First-principles data

Calculations on rhombohedral CoNiO2 [No. 166] (ε_biax = -2.4% in the (0001) plane) with PBEsol yield a volume of 8.7 Å³/atom. With PBEsol, we obtain for trigonal CaMg2AsBi [No. 156] a softest optical mode frequency at q = 0 (negative if unstable) of 81.71 cm^-1. With PET-OMAD-S+D3(BJ) (machine-learned potential), we obtain for trigonal In2SeS [No. 164] (ε_biax = -3% in the (0001) plane) a softest optical mode frequency at q = 0 (negative if unstable) of 16.85 cm^-1. Calculations on orthorhombic Li2PdO2 [No. 71] (ε_biax = +1% in the (100) plane) with RPBE yield an energy difference ΔE with respect to the unstrained lattice of 0.968 meV per atom and a mean in-plane normal stress in the tension-positive convention of 1.388 GPa. With PW91, we obtain for rhombohedral AuCuSn2 [No. 148] a bulk modulus K of 74 GPa. Calculations on rutile tin(IV) oxide [No. 136] (sheared by +3.6% between the [100] and [001] axes) with GW (G₀W₀@PBE) yield a calculated minimum direct band gap of 2.359 eV. When unstrained SnO2 (rutile, P42/mnm) is measured, the band gap is 3.6 eV (single crystal). With r2SCAN, we obtain for YHf2Zr [Pmm2] a softest optical mode frequency at q = 0 (negative if unstable) of 73.70 cm^-1. With r2SCAN, we obtain for cubic Mg3ZnS4 [No. 221] (ε_biax = -2.25% in the (001) plane) a volume of 16.7 Å³/atom. With r2SCAN, we obtain for trigonal Ge3Si2C3 [No. 156] a calculated electronic band gap of 0.00 eV. With MACE-MPA-0 (machine-learned potential), we obtain for cubic VAg3 [No. 221] (+0.5% [111] uniaxial strain) an energy difference ΔE with respect to the unstrained lattice of 0.131 meV per atom and an axial stress under uniaxial loading (tensile positive) of 0.473 GPa. Calculations on hexagonal palladium disulfide [No. 194] with r2SCAN+rVV10 (remark: doubtful: it includes the strain energy of another functional's geometry) yield a relative energy vs. the Pbca polymorph of 395.8 meV per atom. With GFN1-xTB (tight binding), we obtain for tetragonal GeSi5 [No. 119] (ε_biax = -1.5% in the (001) plane) a volume of 22.0 Å³/atom. With PBE, we obtain for monoclinic GeSiN2O [No. 4] (ε_biax = +1.5% in the (100) plane) a volume of 13.5 Å³/atom. With revPBE, we obtain for fcc nickel a bulk modulus K of 180 GPa. In experiments on it, the bulk modulus is 177 GPa (polycrystal, 293 K, soft). With r2SCAN, we obtain for orthorhombic HfZrTi2O8 [No. 21] (ε_biax = -1% in the (100) plane) a cell length a of 5.571 angstrom, a unit-cell parameter b of 10.01 angstrom, a cell parameter along the c axis of 5.451 angstrom, a ρ of 5.389 g/cm^3, an average nearest-neighbor distance of 1.979 angstrom and a minimum first-shell distance around Zr of 2.032 angstrom. With PBEsol, we obtain for CeB6 [Pm-3m] (remark: doubtful) an average DOS within approximately ±0.2 eV of the Fermi level of 0.728 states/eV per atom and a DOS spin polarization near EF of 58.47 %. With PBEsol, we obtain for monoclinic Pt4GeSi3 [No. 6] a ΔEf of -0.68 eV per atom. With rev-vdW-DF2, we obtain for Sc3InN4 [P-43m] (-1% biaxial strain in the (111) plane) an electron effective mass m* of 0.32 m_0. Calculations on rhombohedral perovskite cesium tribromogermanate (ε_biax = -2% in the (0001) plane) with GW (G₀W₀@PBE) yield a calculated electronic band gap of 2.61 eV. Calculations on trigonal Mo2Se3Te [No. 156] (uniaxially strained by +1.5% along [0001], zero transverse strain) with PBE+D3(BJ) (remark: doubtful) yield a static εr of 15.9. Calculations on monoclinic SbPO5 [No. 15] (sheared by +3.6% between the [010] and [100] axes) with LDA yield an electron effective mass m* of 0.67 m_0. Calculations on GaCu2InO4 [P-3m1] with PBE (remark: without LO-TO splitting) yield an ω_max(Γ) of 691 cm^-1. Calculations on AsMn2SbO6 [R3m] (+1.5% biaxial strain in the (0001) plane) with PET-OMat-S (machine-learned potential) yield an energy difference ΔE with respect to the unstrained lattice of 3.741 meV per atom and a mean in-plane normal stress in the tension-positive convention of 2.889 GPa. With PBE+D3(BJ), we obtain for monoclinic Al8Te2Se5S [No. 6] a ρ of 3.612 g/cm^3, an average nearest-neighbor distance of 2.460 angstrom, a cell length a of 6.553 angstrom, a unit-cell parameter b of 3.797 angstrom, a cell parameter along the c axis of 16.59 angstrom and a β (conventional cell) of 90.45 °.